DFT results

| Crystal | Space group | System | Method | Result |
|---|---|---|---|---|
| ZrSiC2 | P3m1 | - | LAK | heat of formation -0.12 eV atom⁻¹ |
| Mo2SeS3 | - | nanosheet, uniaxial ε = -2.4% along the shortest lattice translation | LDA | calculated min. direct gap 1.728 eV |